Simulation summary

[r²SCAN+rVV10] monoclinic RbW₂O₆F (space group C2), (001) face (remark: perhaps lowered by a distortion): surface energy = 0.3 J/m²
[r²SCAN+rVV10] rhombohedral SrPbTe₂ (space group R3̄m), (101̄7) face: surface energy = 0.4 J/m²
[r2SCAN] cubic Cs₂NaYH₆ (space group Fm3̄m), (110) face: surface energy = 0.3 J/m²
[r2SCAN] NbGa2Al (space group I4/mmm), (101) surface: surface energy = 1.7 J/m²
[r2SCAN] orthorhombic Ru₇IrO₁₆ (space group Immm), (114) face: surface energy = 1.6 J/m²
[r2SCAN] rhombohedral YZrRe₃Os (space group R3m), (011̄2) face: surface energy = 2.6 J/m²
[r2SCAN] tetragonal Zr₂Cu₃ (space group I4/mmm), (001) face: surface energy = 2.0 J/m²
[r2SCAN] trigonal ReAu₅Bi₃Sb₉ (space group P3̄), (112̄0) face: surface energy = 0.6 J/m²
[r2SCAN] orthorhombic Sr₃SiO (space group Pnma), (001) face: surface energy = 0.7 J/m²
[r2SCAN] orthorhombic SrNiCu₄ (space group Cmmm), (010) face, no spin: surface energy = 1.3 J/m²
[r2SCAN] tetragonal KGaTiO₄ (space group I4̄), (100) face (remark: may be polar): surface energy = 2.0 J/m²
[r2SCAN] cubic La₃GeN (space group Pm3̄m), (100) face: surface energy = 0.8 J/m²
[r²SCAN+U+rVV10] Ni(NO3)2 (space group P21/c), (011) surface: surface energy = 0.5 J/m²
[r²SCAN+rVV10] monoclinic PdIn₂I₈ (space group C2/m), (111̄) face: surface energy = 0.1 J/m²
[r2SCAN] rhombohedral Ni₃Al₂Si₂ (space group R3̄m), (011̄5) face, no spin: surface energy = 1.3 J/m²
[PBEsol] Ta2NiOs2Rh (space group Pmma), (011) surface, no spin: surface energy = 2.9 J/m²